DFT results

## gas-phase reaction HfH → Hf + H
PBE0-D3(BJ) results
remark: not checked against measurements; spin-orbit coupling is treated only roughly
bond dissociation enthalpy at 298 K: 237.2 kJ/mol
reaction entropy at 298 K and 1 bar: 83 J/(mol K)

## α-Al2O3 (space group R-3c, rhombohedral), H interstitial defect paired with C replacing O, charge +3, atom: C with 1 H at 1.06 Å, 2 O at 1.47 to 1.51 Å and 2 Al at 2.14 to 2.25 Å, part of the defect
r²SCAN results
Bader charge of C (ground state): 0.05 e

## a-SiOC (9 at.% C, H-free, Si42C10O64 supercell), reaction Si-O + H2O → Si-OH + H-O of one molecule with one Si-O bond, single reaction site chosen for low E_TS and low E_product, 1.68 Å bond, first shell of attacked Si: 3 O and 1 C, of leaving O: 2 Si, θ(Si–O–Si) = 125°
transition-state theory on r2SCAN+rVV10 results
remark: not checked against measurements; the glass is a bond-switching model; no tunnelling or back reaction
log10 of the prefactor in s⁻¹ (including the zero-point term, 900 °C): 11.0

## CH3C(CH)NCHCHNC(CH)CH3(ads) on NiAl(110) with Al/Ni termination
rev-vdW-DF2 results
shortest bond from adsorbate C to surface Ni: 2.00 Å
shortest bond from adsorbate C to surface Al: 2.09 Å
shortest bond from adsorbate N to surface Al: 1.94 Å
longest C-C bond length within the adsorbate: 1.50 Å
longest C-N bond length within the adsorbate: 1.40 Å

## orthorhombic Pd2B (space group Pnnm, orthorhombic)
r2SCAN+rVV10//rev-vdW-DF2 results
remark: not checked against measurements; counts from a falsely ferromagnetic state of an element
harmonic free energy of formation at 200 °C: -0.295 eV/atom
harmonic free energy of formation at 300 °C: -0.298 eV/atom
harmonic free energy of formation at 400 °C: -0.302 eV/atom

## amorphous In-Ga-Zn oxide (In:Ga:Zn = 5:1:6), Zn atom (bonded to 4 O; 2.39 Å from the defect) at interstitial H (charge +1; as a hydroxyl; nearest metals Zn at 2.4 Å, Zn at 2.4 Å, In at 2.5 Å, Zn at 2.8 Å and In at 2.9 Å)
LAK on r2SCAN geometries results
remark: such values missed their lab check; a learned potential made the glass
quadrupole coupling C_Q of ⁶⁷Zn: 14.0 MHz

## Ta3N5 (amorphous), reaction Ta-N + H2O → Ta-OH + H-N of one molecule with one Ta-N bond, at one 2.09 Å bond picked as typical, with the attacked Ta bonded to 5 N, and the leaving N to 4 Ta at angles of 97°, 99° and 148° to the bond, at the transition state
r2SCAN+rVV10 results
remark: a learned potential made the glass; other bonds change too; the attacked bond doesn't fully break
imaginary wavenumber with the rest of the glass held still: 628 cm-1
distance from the attacked Ta to the leaving N: 2.24 Å
distance from the attacked Ta to the molecule's O: 2.10 Å
distance from the molecule's O to the transferred H: 1.33 Å
distance from the leaving N to the transferred H: 1.19 Å

## gaseous GeMe3Br, name: bromotrimethylgermane
B2GP-PLYP-D3(BJ)//ωB97X-D3(BJ) results
remark: not checked against measurements; the ion is at best metastable; a dipole-bound anion wouldn't show in this basis
adiabatic electron affinity (the anion is in loosely held pieces): -0.23 eV